DFT results

Q: What does MACE-MPA-0+D3(BJ) (machine-learned potential) give for Hf3ZrS8 in P2/m?
A: The cell volume per atom is 21.7 A^3/atom.